DFT results

## SnPbSi in P3m1
PBEsol results
ρ_calc: 6.283 g/cm^3
mean distance to the closest neighbouring atom: 2.687 Å
lattice parameter a: 4.391 Å
unit-cell parameter c: 11.21 Å
average distance from the Pb site to its 4 nearest neighbors: 2.817 Å

## HfGe5N8 in #166
LDA results
ρ_calc: 7.479 g/cm^3
mean distance to the closest neighbouring atom: 1.929 Å
lattice parameter a: 5.903 Å
unit-cell parameter c: 14.43 Å
average distance from the Hf site to its 6 nearest neighbors: 2.105 Å